Computed values

DFT (PBE) gives Co₅PdNi (Cm) (-2% biaxial strain parallel to (001)) a calculated band gap of 0.0 eV. HSE06@PBE gives InAlPAs (P3m1) (uniaxially strained by +1.5% along [112̄0]) a calculated band gap of 1.2 eV. BLYP gives zincblende ZnS (+1.5% biaxial strain parallel to (001)) a calculated band gap of 1.6 eV. As measured, unstrained ZnS (zincblende, F-43m) has a band gap of 3.68 eV (300 K). DFT-LDA gives WMoO₆ (I4/mmm) (pressurized to 7.5 GPa) a calculated band gap of 0.2 eV.